Simulation summary

Crystal, Method, Remark, Result
"Si-Al-Zr-Y-O-N glass (cation ratio Si:Al:Zr:Y = 70:13:9:8, N/(N+O) = 0.38)", r²SCAN with HSE06's shift, a learned potential made the glass, theoretical Tauc gap 4.326 eV; refractive index at 633 nm 1.854
amorphous Al73Ba20Hf7 oxide, r²SCAN with HSE06's shift, a learned potential made the glass, theoretical Tauc gap 5.722 eV; refractive index at 633 nm 1.712
"Sn–Ge–Te–Se glass (14 at.% Sn, 23 at.% Ge, 32 at.% Te and 31 at.% Se)", r²SCAN with HSE06's shift, "a learned potential made the glass; this method failed a lab check: Tauc gap, between like materials", theoretical Tauc gap 0.702 eV
HfTaAlOx glass (Hf:Ta:Al = 59:28:13), r²SCAN with HSE06's shift, a learned potential made the glass, theoretical Tauc gap 4.997 eV; refractive index at 633 nm 2.054
amorphous Si68Zn32 oxide, r²SCAN with HSE06's shift, a learned potential made the glass, theoretical Tauc gap 4.734 eV; refractive index at 633 nm 1.568
amorphous Hf57Al28Si15 oxide, r²SCAN with HSE06's shift, a learned potential made the glass, theoretical Tauc gap 5.760 eV; refractive index at 633 nm 1.878
"Ca-Si-O-N glass (cation ratio Ca:Si = 50:50, N/(N+O) = 0.36)", r²SCAN with HSE06's shift, a learned potential made the glass, theoretical Tauc gap 4.652 eV; refractive index at 633 nm 1.822
InZrAlOx glass (In:Zr:Al = 67:17:16), r²SCAN with HSE06's shift, a learned potential made the glass, theoretical Tauc gap 2.999 eV; refractive index at 633 nm 2.046
NbZrTiSiOx glass (Nb:Zr:Ti:Si = 63:22:10:5), r²SCAN with HSE06's shift, a learned potential made the glass, theoretical Tauc gap 4.226 eV; refractive index at 633 nm 2.143
"Ge–Si–S glass (39 at.% Ge, 10 at.% Si and 51 at.% S)", r²SCAN with HSE06's shift, "a learned potential made the glass; this method failed a lab check: Tauc gap, between like materials", theoretical Tauc gap 0.997 eV
"Ge–Sb–Te glass (14 at.% Ge, 6 at.% Sb and 80 at.% Te)", r²SCAN with HSE06's shift, "a learned potential made the glass; this method failed a lab check: Tauc gap, between like materials", theoretical Tauc gap 0.608 eV
"hafnium scandium tantalum oxide glass (Sc/(Hf+Sc+Ta) = 0.11, Ta/(Hf+Sc+Ta) = 0.06)", r²SCAN with HSE06's shift, a learned potential made the glass, theoretical Tauc gap 5.244 eV; refractive index at 633 nm 2.109
tin silicon oxide glass (Si/(Sn+Si) = 0.26), r²SCAN with HSE06's shift, a learned potential made the glass, theoretical Tauc gap 2.834 eV; refractive index at 633 nm 1.918
"Si-Al-O-N glass (cation ratio Si:Al = 51:49, N/(N+O) = 0.47)", r²SCAN with HSE06's shift, a learned potential made the glass, theoretical Tauc gap 5.332 eV; refractive index at 633 nm 1.818
"Al-Zr-O-N glass (cation ratio Al:Zr = 94:6, N/(N+O) = 0.12)", r²SCAN with HSE06's shift, a learned potential made the glass, theoretical Tauc gap 5.028 eV; refractive index at 633 nm 1.772
"Si-Al-O-N glass (cation ratio Si:Al = 63:37, N/(N+O) = 0.43)", r²SCAN with HSE06's shift, a learned potential made the glass, theoretical Tauc gap 5.293 eV; refractive index at 633 nm 1.789